compound & symmetry & functional & incompressibility [GPa] \\
\hline
Ti$_2$NbIn & #123 & PET-OMat-S (machine-learned potential) & 103 \\